aqueous conversion of [Bi(C2H7O7P2)(H2O)7]²⁺ (dodecahedral, singlet, ligand bound by 1 phosphoryl O, protonated at alcohol O and phosphoryl O ×3) to [Bi(C2H7O7P2)(H2O)5]²⁺ (capped trigonal prismatic, singlet, ligand bound by 2 phosphoryl O, protonated at alcohol O and phosphoryl O ×3), balanced by liquid water; ligand, in any protonation state: 1-hydroxyethane-1,1-diphosphonate
functional: ωB97M-V/SMD//B3LYP-D4 with no outer waters
remark: not checked against measurements
standard-state Gibbs free energy change (25 °C): -5.9 kJ/mol

amorphous InGaO_x (In/Ga = 1/5), Ga atom (bonded to 4 O at 1.80 to 1.86 Å), defect-free, melt-quenched sample 8
functional: r2SCAN with semicore states
remark: such values missed their lab check; a learned potential made the glass
⁷¹Ga quadrupole coupling C_Q (eQV_zz/h): 21.1 MHz

O elimination from cyclo[CH(O)CHCHCHCHCH]* to give C6H6* and O* on the (100) facet of Ir
functional: harmonic transition-state theory on optB88-vdW//rev-vdW-DF2
remark: the same calculation in rev-vdW-DF2 missed its lab check on barriers
lg(k_fwd/s⁻¹) at 200 °C: 10.7
lg(k_fwd/s⁻¹) at 300 °C: 11.2
lg(k_fwd/s⁻¹) at 400 °C: 11.5
300 °C reverse rate constant per site at unit coverages, log10(k/s⁻¹): 0.3

gallium arsenide (GaAs) (F-43m), C substituting for As at the As core of an intrinsic (vacancy-type) Frank partial, 1/3⟨111⟩ partial dislocation, line along ⟨110⟩, fault in the (111) plane, core configuration of lowest energy found, periodic images of the defect 16.0 Å apart along the line
functional: r²SCAN
remark: not checked against measurements; includes the potential of a charged line, which depends on the cell
charge transition level ε(+1/-1) at the dislocation core, relative to the bulk VBM: 0.36 eV

amorphous Ga2O3, O atom (bonded to 3 Ga; 4.00 Å from the defect) at an O vacancy holding one H (charge -1; as H on metal; the missing O was bonded to 3 Ga; nearest metals Ga at 1.4 Å, Ga at 1.7 Å, Ga at 2.1 Å, Ga at 3.1 Å and Ga at 3.5 Å)
functional: r²SCAN
remark: such values missed their lab check; a learned potential made the glass; metals trap two of the electrons
¹⁷O C_Q: 5.47 MHz
ηQ: 0.28

the reaction HF* → F* + H* on Si-terminated tetragonal WSi2(112) precovered with 16.9 F per nm², 1.24 nm² cell
functional: harmonic transition-state theory on rev-vdW-DF2
remark: this method missed its lab check on clean surfaces' barriers; the layer has a lower arrangement that the search missed; the surface itself rearranges; may include a further rebuilding of the surface
log10(reaction probability per collision from the gas) at 300 °C, site blocking by the layer ignored: -8.0

Al substituting for Si at the coincidence interface of Si-terminated NiSi2(111) with Ti-terminated TiN(111), most stable site, one solute atom per 0.88 nm², matched at 7:12 surface cells, rotated by 10.9°, TiN strained by -2.8% and -2.8%
functional: r²SCAN
remark: an idealized interface, with no sites tried inside the TiN
solute-to-nearest-Ni distance for the Al solute: 2.38 Å
solute-to-nearest-Si distance for the Al solute: 2.61 Å
net Bader charge of the Al solute: 2.18 e
Voronoi polyhedral volume of the Al solute atom: 14.2 Å³

pristine Nb(110), ordered monolayer of the carboxylic acid C9H18O2 (R-COOH → RCOO* + ½ H2, R = octyl), surface density 4.34 molecules per nm², 1 in each cell
functional: rev-vdW-DF2
remark: this kind of calculation missed its lab check; a carboxylate has bent over, and binds through its carbon too
film thickness from the topmost atom of the uncoated substrate to the topmost atom of the monolayer, ignoring hydrogen: 9.9 Å

wurtzite zinc oxide, Mo at the Zn position, charge +2, spin 1, about C3v symmetry, nucleus: O with 4 Zn at 1.92 to 1.99 Å, 4.35 Å from the atom with the most spin, mean of 6 alike
functional: HSE06
¹⁷O HFC principal value Aii (lowest in magnitude): -0.67 MHz
intermediate-magnitude principal value of the ¹⁷O hyperfine tensor: -0.75 MHz
largest-magnitude principal value of the ¹⁷O hyperfine tensor: -1.47 MHz
core-polarisation term of the isotropic ¹⁷O HFCC: 0.11 MHz

amorphous GaZnO_x (Ga/Zn = 5/1), Ga atom (bonded to 5 O at 1.88 to 2.04 Å), defect-free, melt-quenched sample 7
functional: LAK on r2SCAN geometries
remark: such values missed their lab check; a learned potential made the glass; the sign means little, as η is near 1
⁷¹Ga quadrupole coupling C_Q (eQV_zz/h): 29.1 MHz

amorphous indium gallium zinc oxide with an atomic ratio of In:Ga:Zn = 3:2:1, Zn atom (with a share of the trapped electrons; neighbours O at 1.94, 2.00 and 2.19 Å; nearest metal Ga at 2.53 Å; 1.48 Å from the defect) at an O vacancy (charge 0; the missing O was bonded to 1 In, 1 Ga and 1 Zn; nearest metals Zn at 1.5 Å, Ga at 1.7 Å, In at 2.5 Å, In at 3.1 Å and Ga at 3.4 Å)
functional: r²SCAN
remark: not checked against measurements; a learned potential made the glass; with the core hole its sign may differ
initial-state ΔBE(Zn 1s) vs. the Zn mean in the defect-free film: 0.99 eV
initial-state zinc 1s core-electron binding energy minus that of the same atom without the defect: 0.83 eV

amorphous InZnO_x (In/Zn = 1/2), O atom (bonded to 4 Zn; 2.97 Å from the defect) at interstitial H (charge +1; as a hydroxyl; nearest metals Zn at 2.5 Å, In at 2.6 Å, Zn at 2.6 Å, Zn at 2.6 Å and In at 3.0 Å)
functional: r²SCAN
remark: not checked against measurements; a learned potential made the glass; includes a lasting rearrangement of the glass; without the cell's charged background, about 0.2 eV higher per unit of positive charge; with the core hole its sign may differ
initial-state ΔBE(O 1s) vs. the O mean in the defect-free film: -0.12 eV
initial-state oxygen 1s core-electron binding energy minus that of the same atom without the defect: -0.08 eV

the reaction Ru(dmbd)(CO)3* → Ru(CH3C(CH2)C(CH2)CH2)(CO)3* + H* on Al-terminated RuAl(100) precovered with 22.3 Ru per nm², 1.61 nm² cell, dmbd: 2,3-dimethylbutadiene
functional: RPBE//rev-vdW-DF2
remark: an adsorbed state may be short-lived; it may split as it lands; the search may have missed a lower arrangement of the layer
activation energy from the adsorbed reactant: 0.35 eV

freestanding (001)-oriented monoclinic Hf0.5Zr0.5O2 (P21/c) thin film with a thickness of 6 cation layers, Hf and Zr in alternate planes, 2×1 cell, bare, doped with 1 La for Hf and 1 F for O per 53 Å² cell, dopants in the middle layers
functional: r2SCAN+rVV10
remark: not checked against measurements
mean doping-induced bond-vector change in cation layer 1 from the face with the higher pre-doping vacuum level: 0.14 Å
mean doping-induced bond-vector change in cation layer 2 from the face with the higher pre-doping vacuum level: 0.25 Å
mean doping-induced bond-vector change in cation layer 3 from the face with the higher pre-doping vacuum level: 0.28 Å
mean doping-induced bond-vector change in cation layer 4 from the face with the higher pre-doping vacuum level: 0.13 Å
mean doping-induced bond-vector change in cation layer 5 from the face with the higher pre-doping vacuum level: 0.07 Å
mean doping-induced bond-vector change in cation layer 6 from the face with the higher pre-doping vacuum level: 0.04 Å

CuCl(ads) → Cu(ads) + Cl(ads) on Al-terminated θ-CuAl2(001) with 6.2 co-adsorbed C2H5 per nm² present beforehand, surface cell area 1.46 nm²
functional: harmonic transition-state theory on optB88-vdW//rev-vdW-DF2
remark: the same calculation in rev-vdW-DF2 missed its lab check on clean surfaces' barriers; the surface itself rearranges; the layer has a lower arrangement that the search missed
lg(k_fwd/s⁻¹) at 200 °C: 7.1
lg(k_fwd/s⁻¹) at 300 °C: 8.1
lg(k_fwd/s⁻¹) at 400 °C: 8.8

alpha-quartz germanium dioxide, complex formed by P at the Ge position and a missing Ge atom, charge -3, atom: Ge with 5 O at 1.80 to 1.90 Å and 1 Ge at 2.68 Å, 1.9 Å from the defect
functional: PBEsol ΔSCF on r2SCAN geometries
remark: such values missed their lab check
binding-energy shift of the Ge 2p photoemission peak from its position in the defect-free material: -2.08 eV

beta-silicon nitride, complex formed by B at the Si position and Mg at the Si position, charge 0, spin 1/2, about C1 symmetry, nucleus: B with 3 N at 1.48 to 1.50 Å, part of the defect, 2.75 Å from the atom with the most spin
functional: DD-PBE0 on HSE06 geometries
isotropic ¹¹B hyperfine coupling constant: 0.05 MHz
b(¹¹B) (A∥ = a + 2b): 0.82 MHz
e²qQ/h for ¹¹B: 3.41 MHz
net spin within the atom's Voronoi cell: -0.001 electrons

Hf0.75Zr0.25O2 (polar orthorhombic Pca2₁) doped with Ca on 3.12% of the cation sublattice and charge-balanced by vacancies on 1.56% of O sites, zero stress, single Hf23Zr8CaO63 SQS, lowest-energy unconstrained switching path found, 32 f.u. reversed
functional: PBEsol
remark: not checked against measurements
polarization switching barrier: 48.7 meV per formula unit

wurtzite AlN with Zn on 16.7% of the cation sites and Si on 16.7% of the cation sites, (0001) film at -3% biaxial strain, one quasi-random Al32Zn8Si8N48 cell, uniform polarization reversal through the layered hexagonal structure
functional: HSE06 on r2SCAN+rVV10 geometries
theoretical energy band gap (at the transition state): 3.37 eV

amorphous Ta2O5 with 4.7 × 10¹⁴ OH groups/cm², reaction O-TaCl4* + H2O → O-TaCl3(OH)* + HCl (co-reactant's ligand exchange; following O-H* + TaCl5 → O-TaCl4* + HCl; the grafted Ta is bonded to one O of the surface; one surface proton has also moved), 1.27 nm² supercell
functional: r2SCAN+rVV10
remark: one patch of a glass that a learned potential made; the reference surface relaxed to a lower form
difference in surface-normal dipole per cell, reacted surface without any gaseous product minus the step's starting surface (positive towards the vacuum): 0.38 e Å

aqueous reaction Si(NH2)F2-NHSiH3 + HF + HCl (Si–N cleavage, silicon nitride cluster model), 3 additional explicit water molecules, 1 M preassociated etchant, associative pathway
functional: LC-ωPBE-D3(BJ)/SMD//B3LYP-D4
remark: this method missed its lab check; the change with temperature is unreliable; probably overstates the barrier, as another protonated group would leave first; ωB97M-V's Si-N barriers are far below those from measured etch rates
log10 of the reaction rate per bond in 1/s from the Eyring equation at 80 °C with the preassociated etchant complex at 1 M: 3.5

otherwise H-covered GaN(0001), reaction N2H4(g) + CH3* → N2H3* + CH4(g) (exchange with a surface group; the molecule's H atom bonds to the surface group's C atom, and the rest of the molecule stays on the surface) at a surface Ga atom, H on three top atoms in four, a neighbouring Ga bears H, 1.05 nm² cell
functional: transition-state theory on RPBE//r2SCAN+rVV10
remark: not checked against measurements
log10 of the reaction rate per free site in s⁻¹ from the gas at 1 Torr and 700 °C: -1.1
log10 of the reaction rate per free site in s⁻¹ from the gas at 1 Torr and 900 °C: -0.8
log10 of the reaction rate per free site in s⁻¹ from the gas at 1 Torr and 1100 °C: -0.5
log10(k/s⁻¹) from the adsorbed state at 700 °C: 6.2
log10(k/s⁻¹) from the adsorbed state at 900 °C: 7.4
log10(k/s⁻¹) from the adsorbed state at 1100 °C: 8.2

Ti(N(CH3)2)2Cl2 adsorbed on Al-terminated Al3Ti(110) precovered with 8.6 C per nm², 1.4 nm² cell
functional: RPBE//rev-vdW-DF2
remark: the same calculation in rev-vdW-DF2 missed its lab check on clean surfaces; the surface itself rearranges; the layer rearranges into a lower form than its reference; it may split as it lands; the layer has a lower arrangement that the search missed; may include a further rebuilding of the surface
adsorption energy ΔE_ads (exothermic negative): -1.53 eV
change in adsorbate binding energy from the clean surface (positive = weakened, negative = strengthened): -1.36 eV

α-alumina (R-3c), complex formed by N at the O position and Cu in an interstitial position, charge -1, spin 1/2, about C1 symmetry, nucleus: Al with 5 O at 1.79 to 2.08 Å and 1 Cu at 2.12 Å, with the most spin
functional: r2SCAN on HSE06 geometries
remark: this charge is never the stable one
²⁷Al quadrupolar coupling constant: -19.5 MHz
net spin within the atom's Voronoi cell: 0.243 electrons